DFT results

La12Co5Al [C2/m]
functional: r²SCAN
formation energy: -0.1 eV per atom

AuGa5Te8 [#111]
functional: r2SCAN+rVV10
formation energy: -0.3 eV per atom

AcCrO3 [#221]
functional: r2SCAN+U
formation energy: -3.2 eV per atom

Se2TeZr2 [#71]
functional: r2SCAN+rVV10
formation energy: -1.3 eV per atom

Cu10MgSc [#47]
functional: r²SCAN
formation energy: -0.1 eV per atom

Ca5Se8Y3 [#166]
functional: r2SCAN+rVV10
formation energy: -2.2 eV per atom

BaSrCu2 [P-6m2]
functional: r2SCAN+rVV10
formation energy: 0.0 eV per atom

C10H22O4SeSn2 [P-1]
functional: r2SCAN+rVV10
formation energy: -0.3 eV per atom